We ran HSE on tetragonal AlSb in P42/mnm ([110] axis strained uniaxially by -1%) and found that its calculated band gap is 1.3 eV. In the lab, unstrained AlSb (cubic, F-43m) shows a band gap of 1.62 eV (298 K). We ran TM on Ti3Mo2Pt in P4/mmm (at 2 GPa) and found that its volume is 15 Å³/atom. When K2Cd2OSe2 in C2/m (+3% biaxial strain in the (010) plane) is calculated with vdW-DF-cx, the energy relative to the unstrained cell is 6.444 meV/atom and the mean in-plane stress, positive in tension is 1.430 GPa. When ZnN2 in C2/m (on the lattice of HgN2) is calculated with HISS, the calculated smallest direct gap is 1.292 eV. When Au2CuZn in P4/mmm is calculated with LDA (remark: without LO-TO splitting), the highest zone-center phonon frequency is 184 cm-1. We ran GGA-PBEsol on trigonal BiPbPtO6 in P312 and found that its lowest optical phonon at the zone centre (negative if imaginary) is 66.56 cm⁻¹. When zircon-type LuPO4 (at p = 4 GPa) is calculated with DD-RSH-CAM+SOC, the calculated smallest direct gap is 10.39 eV. In the lab, LuPO4 (I41/amd) at ambient pressure shows a band gap of 8.27 eV (approximate). We ran r²SCAN on Au2AgZn in P4/mmm (at 4 GPa) and found that its change in volume is -2.825 %. When tetragonal Rh2Mo3W3 in P-4m2 is calculated with r²SCAN, the density is 14.23 g/cm³, the mean distance to the nearest neighbour is 2.779 Å, the lattice constant a is 3.944 Å, the lattice constant c is 7.840 Å and the mean distance from the Rh site to its 12 nearest neighbours is 2.783 Å. We ran PET-OMat-S (machine-learned potential) on tetragonal Ni2HfCa in P4/mmm and found that its bulk modulus is 72 GPa. We ran r²SCAN on HfMoGe in Pnma and found that its volume is 17 Å³/atom. When cubic Bi3In4N in P-43m is calculated with vdW-DF-cx, the density of states within about 0.4 eV of the Fermi level is 0.493 states/eV per atom. We ran r²SCAN on trigonal Al2GaP3 in P3m1 (at p = 1 GPa) and found that its volume is 20 Å³/atom. When Ag2CO3 in P21/m is calculated with PET-OMAD-S (machine-learned potential), the bulk modulus is 68 GPa. We ran HSE on cubic YLaIn4 in F-43m and found that its lowest optical phonon at the zone centre (negative if imaginary) is 36.74 cm⁻¹. We ran MS-PBEl on hexagonal Ti5Mg in P-6m2 (at p = 15 GPa) and found that its volume is 16 Å³/atom.